Calculated properties

Formula; Space group; System; Functional; Frequency below which heat is carried in 100 nm grains (50%) [cm-1]; Frequency below which heat is carried in 100 nm grains (90%) [cm-1]
RbTlO2; #166; T = 300 K; r²SCAN; 77; 211
InSbS4; P2/m; at 300 K; r2SCAN+rVV10; 67; 147
Zn2Ga2O5; R3m; at 600 K; r²SCAN; 103; 306
La4N2Te2Se; C2/m; at 300 K; r2SCAN+rVV10; 62; 332
Be3Al2Si6O18; P6/mcc; at 600 K; r²SCAN; 107; 331
TiVO3; R3c; at 600 K; r2SCAN+U; 127; 266
BaMg2V2O8; #148; T = 600 K; r²SCAN; 118; 393
La2InGaO6; #14; T = 300 K; r²SCAN; 68; 263
LaNiO2(O2); #2; T = 600 K; r2SCAN+U; 85; 309
LiYbP4O12; #15; T = 300 K; r²SCAN; 60; 411
Ba3Mn2ScO9; #194; T = 300 K; r2SCAN+U; 66; 232
BaGe2; #62; T = 300 K; r²SCAN; 36; 70
SrZnMnF6; #149; T = 300 K; r2SCAN+U; 56; 176
LaYO2(O2); #8; T = 600 K; r²SCAN; 90; 203
ZnGeO3; #15; T = 300 K; r²SCAN; 71; 258
ZnBeS2; #31; T = 600 K; r²SCAN; 78; 219